First-principles data

crystal; space group; method; result
monoclinic Mg4In2Ga5; P2/m, No. 10; r2SCAN meta-GGA; "interband imaginary permittivity ε″ at 3 eV 8.7; interband imaginary permittivity ε″ at 5 eV 2.3"
orthorhombic Eu3Pd4As4; Pmmm, No. 47; r2SCAN meta-GGA; "shortest Pd–As distance 2.44 Å; shortest Eu–As distance 3.18 Å; shortest Eu–Pd distance 3.19 Å"
hexagonal ErAgSn; P-62m, No. 189; r2SCAN meta-GGA; "shortest Ag–Sn distance 2.81 Å; shortest Er–Sn distance 3.11 Å"
tetragonal RhIr2Ga3; P4/mmm, No. 123; r2SCAN meta-GGA; "free-carrier plasma energy without interband screening 4.90 eV; minimum unscreened plasma energy over polarizations 4.67 eV; lowest plasmon frequency 19.84 eV; opaque-surface solar absorptance α_sol 47 %; light transmittance τ_v of a 10 nm layer 28 %; width of the hyperbolic region 0.00 eV"